First-principles data

| Compound | Symmetry | Case | Method | Remark | Result |
|---|---|---|---|---|---|
| a-In-Zn-O (cation ratio In:Zn = 5:1) | - | metal atom (of those within 4 Å) whose 1s level changes most at an O vacancy (charge +2) | HSE06 ΔSCF on r2SCAN geometries | not checked against measurements; a learned potential made the glass; some sites include a lasting rearrangement of the glass | 1σ spread of the Zn 2p core-level binding-energy shift over 6 sites where that atom is Zn 0.20 eV |
| C | Fd-3m, #227 | complex formed by a substitutional Mg dopant and a substitutional N dopant, in its lowest form at each charge | hybrid DFT (HSE06) | - | lowest principal elastic dipole moment at charge 0 (positive sign: defect expands the lattice) 23.2 eV; second-largest principal component of the elastic dipole tensor for charge state 0 (positive if the defect expands the lattice) 31.3 eV; maximum eigenvalue of the elastic dipole tensor P_ij for q = 0 (positive = expansive) 32.0 eV |
| rhombohedral LaAlO3 | R-3c, #167 | Cr interstitial, in the lowest form on its migration path | DFT-PBEsol | rough, as the host's stress is far from linear; a rival form or path lies close; not checked against measurements | defect relaxation volume in charge state +2 at E_F = E_VBM 17.6 Å³; relaxation volume of the defect with charge +2, electron chemical potential at the CBM 15.2 Å³ |
| the gas-phase ligand exchange Cu(P(CH3)3)(acac) + AlCl3 → Cu(P(CH3)3)Cl + Al(acac)Cl2 | - | acac: acetylacetonate | r2SCAN-D4//ωB97X-D3(BJ) | not checked against measurements; a lower saddle may exist | ΔH‡(298 K) relative to separated reactants on the singlet surface -160.9 kJ mol⁻¹ |
| α-cristobalite SiO2(101) slab bearing 4.9 NH2 per square nanometer of surface | - | those unreacted N-H bonds that were held in place (10 per cell) around the step N-H* + Hf(NEtMe)4 → N-Hf(NEtMe)3* + HNEtMe, 1.6 nm² cell | finite-field PBEsol | not checked against measurements; one of several forms of this termination; the product may have lower forms; each bond is taken as a local mode | total stretching-mode intensity I_IR after the reaction step (surface-normal field) 38 km/mol |
| transition state in the aqueous cleavage of the Ge-H bond of Ge(GeH3)3-H (a cluster model of germanium) by HF2⁻ with NH4⁺ | - | 3 further explicit waters, etchant at 1 mol/L, its parts already together, direct path with no adduct; at this point: Ge-F forms, Ge-H breaks and H transfer | ωB97M-V/SMD//B3LYP-D4 | - | Ge-H WBO (bond to leaving group) 0.34; IAO-derived charge of the germanium center 0.30 e; partial charge on the leaving hydrogen from intrinsic atomic orbital analysis -0.23 e; Wiberg bond index of the forming Ge–F bond 0.31 |
| polar orthorhombic (Pca21) Hf0.5Zr0.5O2 with Ti on 12.5% of the cation sites | - | (111) film at -2% biaxial strain, one quasi-random Hf14Zr14Ti4O64 cell, single domain, axis 1 the long one and 3 along the polarization as counted from fluorite | r2SCAN+rVV10 | - | piezoelectric tensor component e33 at fixed internal coordinates 0.67 C/m²; ionic contribution to the piezoelectric coefficient e33 -2.73 C/m²; clamped-ion elastic constant C33 459 GPa |
| gas-phase abstraction Ru(cymene)(chd) + CH3 → Ru(cyclo[C(CH(CH3)2)CHCHC(CH2)CHCH])(chd) + CH4 | - | chd: 1,3-cyclohexadiene, cymene: p-cymene | PW6B95-D3(BJ)//ωB97X-D3(BJ) | the same calculation in ωB97M-V missed its lab check on activation energies | activation enthalpy at 298 K relative to the separated reactants on the doublet surface 31.5 kJ mol⁻¹ |
| hydroxylated monoclinic ZrO2(-111), with 4.5 bridging OH per nm² | - | reaction O-H* + (O)2Zr(NEtMe)2* → (O)3Zr(NEtMe)* + HNEtMe (later ligand exchange; following O-H* + Zr(NEtMe)4 → O-Zr(NEtMe)3* + HNEtMe and then O-H* + O-Zr(NEtMe)3* → (O)2Zr(NEtMe)2* + HNEtMe; the grafted Zr is bonded to four O of the surface), 1.33 nm² cell | HSE06-D3(BJ)//r2SCAN+rVV10 | r2SCAN+rVV10 missed its lab check on barriers; may be largely strain; the path ends above the lowest product, and the step's own rise may be far lower | overall E_a (max. rise from any state to a later state, incl. desorption) 1.75 eV |
| clean Si0.25Ge0.75(001)(2×1) | - | gain peak (mostly the scissor of BH2 bonded to Si) in the infrared difference spectrum (after less before, reacting groups only, field normal to the surface, 20 cm-1 line width) of the step BH3(g) → BH2* + H* (at the two atoms of one dimer (bare Si and bare Si)), 2.5 nm² cell | r2SCAN+rVV10 | the product may have lower forms | harmonic frequency ω 1099 cm^-1 |
| 3C-SiC | F-43m | vanadium (V, which isn't a vacancy) on Si's site, 3C polytype, charge 0, spin 1/2, about D2d symmetry, nucleus: Si with 4 C at 1.89 Å, 4.36 Å from the atom with the most spin, mean of 4 alike | hybrid DFT (HSE06) | the isotropic part lacks core polarization | isotropic part of the ²⁹Si hyperfine tensor -0.77 MHz; anisotropic part b of the silicon-29 hyperfine interaction (where A∥ = a + 2b) -0.21 MHz |
| gaseous Mo(SiH2ClO)Cl4 | - | - | ωB97M-V//ωB97X-D3(BJ) | - | ground-state spin multiplicity (2S+1) 2 |
| Mn_Ni substitutional defect at the coincidence-site interface of NiAl(110) and Ta-terminated WC-structured TaN(0001) | - | one solute atom per 1.51 nm², matched at 13:20 surface cells, rotated by 16.1°, TaN strained by 1.5% and -0.6% | DFT-PBEsol | not checked against measurements; an idealized interface, with no sites tried inside the TaN | segregation energy at the most stable site, relative to a substitutional site in bulk NiAl (negative = favorable segregation) -0.53 eV |
| SiMe2(NMe2)2 adsorbed on hydroxylated wurtzite ZnO(0001), with 5.6 bridging OH per nm² | - | coverage 0.92 per nm², intact | r2SCAN+rVV10 | the slab has an unscreened polarization field; a bond of the surface opens | shortest N_ads–Zn_surf bond distance 2.11 angstrom; shortest Si_ads–O_surf bond distance 1.85 angstrom; largest Δd(Si-N) on adsorption 0.166 angstrom; largest Δd(Si-C) on adsorption 0.076 angstrom; largest Δd(C-N) on adsorption 0.039 angstrom |
| Pca2₁ ZrO2 with an uncompensated oxygen-vacancy concentration of 3.12% of the O sublattice | - | (111) film at 0% biaxial strain, Zr32O62 cell, uniform polarization reversal through the tetragonal structure | DFT-PBEsol | not checked against measurements | polarization switching barrier 45.5 meV per formula unit; energy offset of the reversed-polarization state from the starting state, without dopant migration 0.2 meV per formula unit; ferroelectric polarization P_s along c, half of the total reversal 2P_s 56.9 μC cm⁻² |
| loss of one H atom from adsorbed CH3CH2OH to the Mo(110) surface, leaving CH3CHOH* and H*, at a CH2CHCH2 precoverage of 2.7 per nm² | - | 1.12 nm² cell | RPBE//rev-vdW-DF2 | - | E_TS − E(separately adsorbed products) 0.86 eV; E_TS(covered) − E_TS(clean), both relative to the gas phase 0.41 eV |